ordered Mg$_{0.5}$Zn$_{0.5}$BeTe$_2$ [I$\bar{4}$] / r²SCAN / formation energy: -0.61 eV/atom
Nb$_3$BiNa$_{11}$KO$_{16}$ [C2], (241)-oriented surface / r²SCAN (remark: may be polar) / surface energy: 0.87 J/m2
Ca2SF2 [P-3m1] / DD-r2SCANH / excess of the least direct gap over the band gap by DD-r2SCANH: 0.01 eV
Ca6La5InGa18O6S36 [P1] / HSE / formation energy: -1.52 eV/atom
Mn$_{10}$B$_4$AsP [I422] / r²SCAN / volume: 10.3 Å³/atom
TlPt$_6$Mg$_5$ [P4/nmm], (001)-oriented surface / r²SCAN (remark: on (001), S nearest to Tl, H to Pt) / barrier to splitting gaseous H2S in r2SCAN: 0.46 eV / barrier to splitting adsorbed H2S in r2SCAN: 0.58 eV / transition-state energy for splitting H2S in r2SCAN: 0.46 eV
CdSiP$_2$ [Pca2$_1$], anion: P / r²SCAN / energy of hydrolysis to PH3: -1.45 eV per H₂O
Ti$_3$Bi$_2$K$_2$O$_{10}$ [Aea2], (010)-oriented surface, against: CdTe / band alignment (HSE06, as a correction to r2SCAN+rVV10) / barrier for electrons from CdTe by HSE06 at the most stable face: 3.76 eV / barrier for holes from CdTe by HSE06 at the most stable face: -1.21 eV / limiting barrier from CdTe by HSE06: -1.21 eV
Ge3TeSe2 [Pnma] / r²SCAN / bulk modulus: 21 GPa
Ba3O2(O2) [I4/mmm] / HSE / theoretical band gap: 2.73 eV
ScAl9N10 [P3m1] / r²SCAN / bulk modulus: 203 GPa
Sc$_3$KO$_5$ [Pnma] / r²SCAN / density: 3.40 g/cm³ / energy above competing phases: 24 meV/atom / cohesive energy: 6.48 eV/atom
WTaB$_2$ [P2$_1$/m] / r²SCAN / density: 14.91 g/cm³ / energy above competing phases: 17 meV/atom / cohesive energy: 7.68 eV/atom / states at Fermi level: 0.33 per eV per atom
ZnPt$_2$Fe [I4/mmm] / r²SCAN / shear modulus: 86 GPa / Young's modulus: 227 GPa
Al$_2$Pt$_3$Ba [P6/mmm] / r²SCAN / formation energy: -1.03 eV/atom
ordered ZrNiGe$_{0.75}$Si$_{0.25}$ [P$\bar{4}$3m], (310)-oriented surface, non-spin-polarized / r2SCAN+rVV10 (remark: may be polar) / surface energy: 2.59 J/m2
BeCu$_{15}$B$_{16}$PSe$_{31}$ [P1] / GGA-PBEsol / shear modulus: 55 GPa / Young's modulus: 139 GPa
PoO$_4$Te [C2/c] / r2SCAN+rVV10 / volume: 15.8 Å³/atom
ZnAgNb [Cmme] / r²SCAN / net magnetic moment: 0.00 μB/atom
Nb$_3$Bi$_2$BaCsO$_{12}$ [Cm] / r²SCAN / shear modulus: 40 GPa / Young's modulus: 103 GPa
Cd$_9$Te$_7$Se$_2$ [F$\bar{4}$3m] / HSE / theoretical band gap: 0.96 eV
MgY$_4$As$_4$Te [I4/mmm] / r²SCAN / density: 5.34 g/cm³ / energy above competing phases: 51 meV/atom / cohesive energy: 4.81 eV/atom / states at Fermi level: 0.04 per eV per atom
Ru$_8$Ba$_7$O$_{32}$ [P1] / r²SCAN (remark: the magnetic order is undecided) / size of the spin polarisation at Fermi level: 86 % / lead of parallel spins over the best other order: 0.0 meV per magnetic atom
Y$_7$NaC$_4$ [P$\bar{6}$m2] / r²SCAN / formation energy: -0.34 eV/atom